First-principles data

interstitial metal impurity, W, in hydrogenated amorphous Si with 10 at.% H, charge state +2, averaged over the lowest-energy site in each cell / r2SCAN (remark: a learned potential made the glass; charge or spin leaves the guest in some cells; an electronic state is unsure) / net magnetic moment (spin) 0.0 μB
near-interface V_O, amorphous Al2O3 on 1L WSe2, d = 5.5 Å from interface 2 into a-Al2O3, local coordination 3 × Al / HSE06+D3(BJ) (remark: one site in one model) / net spin moment of the cell at charge +1 1 μB / shortest Al···Al separation across the vacancy, charge state +1 2.85 Å / maximum on-site spin moment from Hirshfeld partitioning, on Al, charge state +1 0.33 μB
one Se atom on free-standing graphene with a single C vacancy whose 3 rim atoms are replaced by N, where it comes down on the surface / HSE06-D3(BJ) on r2SCAN+rVV10 geometries / net spin moment 1 μB
O-vacancy complex with 2 N in place of 2 neighboring O, near the interface between amorphous HfO2 and the amorphous In2O3 beneath it, 1.0 Å deep in a-HfO2, measured from interface 1 / HSE06 (remark: one site in one model; the defect moves or rebonds away from this site) / net spin moment of the cell at charge 0 0.00 μB
an O vacancy with added 2 H near the interface of SiO2 on the polar faces of 4H-SiC (model 3), 0.8 Å into the amorphous SiO2 from interface 1, the Si face, (0001), of 4H-SiC against SiO2 / HSE06 (remark: one site in one model) / net spin moment of the cell at charge +1 1 μB / maximum on-site spin moment from Hirshfeld partitioning, on Si, charge state +1 0.53 μB
a regular Si-Si bond with added H and F near the interface of Si4O5N2 on Si(001), 1.0 Å into the Si from interface 1 / HSE06 (remark: one site in one model) / net spin moment of the cell at charge +2 0.00 μB
N on Si's site with added H near the SiO2/Si(001) interface, model 3, 0.8 Å deep in a-SiO2, measured from interface 1 / HSE06 (remark: one site in one model; the passivant doesn't stay bonded at the defect; its depth differs with its charge) / net spin moment of the cell at charge +1 1 μB / maximum on-site spin moment from Hirshfeld partitioning, on Si, charge state +1 0.47 μB
N vacancy in the near-interface region of Si3N4 on polar-face GaN, 2.2 Å into amorphous Si3N4 from interface 2 (N face, (000-1), of GaN), site bonded to 3 Si / HSE06 (remark: one site in one model; its rebonding leaves an atom further out short of a bond) / net spin moment of the cell at charge +2 1 μB / shortest Si···Si separation across the vacancy, charge state +2 2.58 Å / maximum on-site spin moment from Hirshfeld partitioning, on Si, charge state +2 0.28 μB
vacant Ge site near the boundary between GeO2 and a Ge(001) substrate, Δz = 7.9 Å into Ge from interface 1, site with coordination 4 (all Ge) / HSE06 (remark: one site in one model) / net spin moment of the cell at charge -4 0.00 μB / shortest Ge···Ge separation across the vacancy, charge state -4 3.00 Å
an extra Ni atom in amorphous SiOₓ with x = 1.5, charge 0, mean over cells / r2SCAN (remark: the glass is a bond-switching model) / total spin magnetic moment at the initial NEB endpoint 0.0 μB / closest-atom distance from Ni at the starting site for migration 2.11 Å / strain energy of the amorphous host at the initial state of the hop 3.35 eV
interstitial H near the interface of amorphous Al2O3 on ZnO(11-20), 5.5 Å into the ZnO from interface 1, bonded to 1 O at charge +1, bonded to 3 Zn at charge -1 / HSE06 (remark: one site in one model) / net spin moment of the cell at charge +1 0.00 μB / shortest interatomic distance from the H atom to a bonded neighbour, O, charge state +1 0.970 Å / Q(H) from IAO analysis, charge state +1 0.33 e
near-interface H_i at the In0.5Ga0.5As(110)/Al2O3 interface, 8.0 Å into the In0.5Ga0.5As from interface 2, the lower (110) face of In0.5Ga0.5As against Al2O3, bonded to 1 As at charge +1, bonded to 1 Ga at charge -1 / HSE06 (remark: one site in one model) / net spin moment of the cell at charge 0 1 μB / shortest interatomic distance from the H atom to a bonded neighbour, Ga, charge state 0 1.712 Å / Q(H) from IAO analysis, charge state 0 -0.06 e / maximum on-site spin moment from Hirshfeld partitioning, on As, charge state 0 0.31 μB